DFT results

1. hexagonal La2O3 (space group P-3m1), Si on La's site next to a vacancy of O, charge 0, spin 1/2, on the O site with 4 La at a mean 2.39 Å, about Cs symmetry, nucleus: La with 6 O at 2.33 to 2.83 Å, 3.87 Å from the atom with the most spin: HSE06 (remark: hardly checked against measurements for such a metal; this charge is never the stable one; the orbital term is left out, and may be large; the isotropic part lacks core polarization) principal ¹³⁹La hyperfine value (smallest in size) 186 MHz, principal ¹³⁹La hyperfine value (middle in size) 197 MHz, principal ¹³⁹La hyperfine value (largest in size) 211 MHz